Calculated properties

We ran DFT (r2SCAN) on AuKF₄ (I4/mcm, tetragonal) and found that its root-mean-square displacement of K along one axis at 0 K is 0.061 Å, its root-mean-square displacement of Au along one axis at 0 K is 0.038 Å and its root-mean-square displacement of F along one axis at 0 K is 0.074 Å.

When Ga₄BaO₇ (P6₃/m, hexagonal) is calculated with DFT (r2SCAN), the root-mean-square displacement of Ba along one axis at 0 K is 0.037 Å, the root-mean-square displacement of Ga along one axis at 0 K is 0.035 Å and the root-mean-square displacement of O along one axis at 0 K is 0.055 Å.

When Ga₂GeO₄F₂ (Pnma, orthorhombic) is calculated with DFT (r2SCAN), the root-mean-square displacement of Ga along one axis at 0 K is 0.036 Å, the root-mean-square displacement of Ge along one axis at 0 K is 0.033 Å, the root-mean-square displacement of O along one axis at 0 K is 0.052 Å and the root-mean-square displacement of F along one axis at 0 K is 0.060 Å.

We ran DFT (r2SCAN) on Ba3HfZr2O9 (P-3m1) and found that its root-mean-square displacement of Ba along one axis at 0 K is 0.037 Å, its root-mean-square displacement of Hf along one axis at 0 K is 0.026 Å, its root-mean-square displacement of Zr along one axis at 0 K is 0.031 Å and its root-mean-square displacement of O along one axis at 0 K is 0.063 Å.

We ran r2SCAN+rVV10 on BiCa₄SbO (I4mm, tetragonal) and found that its root-mean-square displacement of Ca along one axis at 0 K is 0.053 Å, its root-mean-square displacement of Bi along one axis at 0 K is 0.034 Å, its root-mean-square displacement of Sb along one axis at 0 K is 0.039 Å and its root-mean-square displacement of O along one axis at 0 K is 0.066 Å.

We ran r2SCAN+rVV10 on VPbO₃Cl (Pnma, orthorhombic) and found that its root-mean-square displacement of Pb along one axis at 0 K is 0.040 Å, its root-mean-square displacement of V along one axis at 0 K is 0.041 Å, its root-mean-square displacement of O along one axis at 0 K is 0.062 Å and its root-mean-square displacement of Cl along one axis at 0 K is 0.057 Å.

We ran DFT (r2SCAN) on YRbO₂ (R3̄m, rhombohedral) and found that its root-mean-square displacement of Rb along one axis at 0 K is 0.047 Å, its root-mean-square displacement of Y along one axis at 0 K is 0.035 Å and its root-mean-square displacement of O along one axis at 0 K is 0.058 Å.

We ran DFT (r2SCAN) on Ba3SrRe2O9 (P63/m) and found that its root-mean-square displacement of Ba along one axis at 0 K is 0.039 Å, its root-mean-square displacement of Sr along one axis at 0 K is 0.036 Å, its root-mean-square displacement of Re along one axis at 0 K is 0.027 Å and its root-mean-square displacement of O along one axis at 0 K is 0.064 Å.

We ran r2SCAN+rVV10 on CdTl₂CsCl₅ (I4/mcm, tetragonal) and found that its root-mean-square displacement of Cs along one axis at 0 K is 0.052 Å, its root-mean-square displacement of Tl along one axis at 0 K is 0.051 Å, its root-mean-square displacement of Cd along one axis at 0 K is 0.049 Å and its root-mean-square displacement of Cl along one axis at 0 K is 0.070 Å.

When LaHO (P4/nmm, tetragonal) is calculated with DFT (r2SCAN), the root-mean-square displacement of La along one axis at 0 K is 0.032 Å, the root-mean-square displacement of O along one axis at 0 K is 0.060 Å and the root-mean-square displacement of H along one axis at 0 K is 0.141 Å.

When ZnMg₂O₃ (Cmc2₁, orthorhombic) is calculated with DFT (r2SCAN), the root-mean-square displacement of Mg along one axis at 0 K is 0.050 Å, the root-mean-square displacement of Zn along one axis at 0 K is 0.042 Å and the root-mean-square displacement of O along one axis at 0 K is 0.054 Å.

When Cu₂LaSi₂ (I4/mmm, tetragonal) is calculated with DFT (r2SCAN), the root-mean-square displacement of La along one axis at 0 K is 0.033 Å, the root-mean-square displacement of Cu along one axis at 0 K is 0.046 Å and the root-mean-square displacement of Si along one axis at 0 K is 0.049 Å.

When MgGaO₄B (Pnma, orthorhombic) is calculated with DFT (r2SCAN), the root-mean-square displacement of Mg along one axis at 0 K is 0.049 Å, the root-mean-square displacement of Ga along one axis at 0 K is 0.036 Å, the root-mean-square displacement of B along one axis at 0 K is 0.050 Å and the root-mean-square displacement of O along one axis at 0 K is 0.052 Å.

We ran r2SCAN+rVV10 on mitrofanovite Pt₃Te₄ and found that its root-mean-square displacement of Pt along one axis at 0 K is 0.030 Å and its root-mean-square displacement of Te along one axis at 0 K is 0.035 Å.

We ran DFT (r2SCAN) on D022 Al₃Nb (I4/mmm, tetragonal) and found that its root-mean-square displacement of Nb along one axis at 0 K is 0.031 Å and its root-mean-square displacement of Al along one axis at 0 K is 0.049 Å.

We ran r2SCAN+rVV10 on Sn3WO6 (C2/c) and found that its root-mean-square displacement of Sn along one axis at 0 K is 0.041 Å, its root-mean-square displacement of W along one axis at 0 K is 0.030 Å and its root-mean-square displacement of O along one axis at 0 K is 0.061 Å.

When VLaO₄ (P4/nbm, tetragonal) is calculated with DFT (r2SCAN), the root-mean-square displacement of La along one axis at 0 K is 0.033 Å, the root-mean-square displacement of V along one axis at 0 K is 0.039 Å and the root-mean-square displacement of O along one axis at 0 K is 0.059 Å.

When C15 Al₂Sr is calculated with DFT (r2SCAN), the root-mean-square displacement of Sr along one axis at 0 K is 0.042 Å and the root-mean-square displacement of Al along one axis at 0 K is 0.059 Å.

We ran r2SCAN+rVV10 on Bi₃Sr₅ (P6₃/mcm, hexagonal) and found that its root-mean-square displacement of Sr along one axis at 0 K is 0.049 Å and its root-mean-square displacement of Bi along one axis at 0 K is 0.037 Å.

When Mg6Ni16Si7 (Fm-3m) is calculated with DFT (r2SCAN), the root-mean-square displacement of Mg along one axis at 0 K is 0.055 Å, the root-mean-square displacement of Ni along one axis at 0 K is 0.040 Å and the root-mean-square displacement of Si along one axis at 0 K is 0.046 Å.

We ran DFT (r2SCAN) on CuAsTe (Pnma, orthorhombic) and found that its root-mean-square displacement of Cu along one axis at 0 K is 0.049 Å, its root-mean-square displacement of As along one axis at 0 K is 0.044 Å and its root-mean-square displacement of Te along one axis at 0 K is 0.039 Å.

We ran r2SCAN+rVV10 on YbBr₂ (Pbcn, orthorhombic) and found that its root-mean-square displacement of Yb along one axis at 0 K is 0.041 Å and its root-mean-square displacement of Br along one axis at 0 K is 0.054 Å.

We ran DFT (r2SCAN) on LiSiB6 (Cmce) and found that its root-mean-square displacement of Li along one axis at 0 K is 0.095 Å, its root-mean-square displacement of Si along one axis at 0 K is 0.041 Å and its root-mean-square displacement of B along one axis at 0 K is 0.051 Å.

When chalcopyrite GaCuS₂ is calculated with DFT (r2SCAN), the root-mean-square displacement of Cu along one axis at 0 K is 0.052 Å, the root-mean-square displacement of Ga along one axis at 0 K is 0.042 Å and the root-mean-square displacement of S along one axis at 0 K is 0.048 Å.

We ran DFT (r2SCAN) on BeK₂O₂ (P2₁/c, monoclinic) and found that its root-mean-square displacement of K along one axis at 0 K is 0.062 Å, its root-mean-square displacement of Be along one axis at 0 K is 0.065 Å and its root-mean-square displacement of O along one axis at 0 K is 0.072 Å.

We ran r2SCAN+U on CrLi₂Cl₄ (C2/c, monoclinic) and found that its root-mean-square displacement of Li along one axis at 0 K is 0.103 Å, its root-mean-square displacement of Cr along one axis at 0 K is 0.053 Å and its root-mean-square displacement of Cl along one axis at 0 K is 0.061 Å.

We ran r2SCAN+U on FeAuF6 (R-3) and found that its root-mean-square displacement of Fe along one axis at 0 K is 0.040 Å, its root-mean-square displacement of Au along one axis at 0 K is 0.031 Å and its root-mean-square displacement of F along one axis at 0 K is 0.066 Å.

When Fe₄Zr₄Si₇ (I4/mmm, tetragonal) is calculated with DFT (r2SCAN), the root-mean-square displacement of Zr along one axis at 0 K is 0.033 Å, the root-mean-square displacement of Fe along one axis at 0 K is 0.037 Å and the root-mean-square displacement of Si along one axis at 0 K is 0.048 Å.

When Zr₃PbO₄F₆ (Fm3̄m, cubic) is calculated with DFT (r2SCAN), the root-mean-square displacement of Pb along one axis at 0 K is 0.037 Å, the root-mean-square displacement of Zr along one axis at 0 K is 0.031 Å, the root-mean-square displacement of O along one axis at 0 K is 0.052 Å and the root-mean-square displacement of F along one axis at 0 K is 0.060 Å.

When WYB₄ (Pbam, orthorhombic) is calculated with DFT (r2SCAN), the root-mean-square displacement of Y along one axis at 0 K is 0.032 Å, the root-mean-square displacement of W along one axis at 0 K is 0.024 Å and the root-mean-square displacement of B along one axis at 0 K is 0.052 Å.

We ran r2SCAN+U on Ni₆O₇ (P1̄, triclinic) and found that its root-mean-square displacement of Ni along one axis at 0 K is 0.037 Å and its root-mean-square displacement of O along one axis at 0 K is 0.052 Å.

When beta-VO(SO4) (Pnma) is calculated with r2SCAN+U, the root-mean-square displacement of V along one axis at 0 K is 0.039 Å, the root-mean-square displacement of S along one axis at 0 K is 0.039 Å and the root-mean-square displacement of O along one axis at 0 K is 0.061 Å.